DFT results

HSE12+SOC run on ordered Ta0.5Nb0.5Pd (Pccm), 2/2 superlattice finished: electronic density of states near the Fermi level (within about 0.4 eV) = 0.445 states/eV per atom
DFT-PBEsol run on Ta5Ru (Cmmm) finished: K0 = 231 GPa